Task: estimate the LDA result for Cu2InAlSe4 in P-3m1 (+2.25% uniaxial strain along [11-20]).
Answer: strain energy E_s 1.888 meV per atom and uniaxial stress σ (positive in tension) 1.185 GPa